DFT results

When the reaction O-H* + Si2Cl6 → O-Si(SiCl3)Cl2* + HCl on SiOCH model surface of methylated a-SiO2 (2.8 Si-CH3/nm², 1.4 OH/nm²) (1.45 nm² cell, gas at 10 Pa) is calculated with transition-state theory on r2SCAN+rVV10 (remark: this method missed its lab check on sticking probabilities; one patch of a glass that a learned potential made; the slab may have a lower form), the Arrhenius activation energy of the reaction from the adsorbed state (250 °C) is 0.77 eV, the log10 of the prefactor of the reaction from the adsorbed state in s⁻¹ (250 °C) is 11.0, the log10 of the rate constant of the reaction from the adsorbed state in s⁻¹ (250 °C) is 3.6, the log10 of the reverse rate constant in s⁻¹ (250 °C) is 0.9 and the log10 of the reaction probability per collision (250 °C) is -9.2.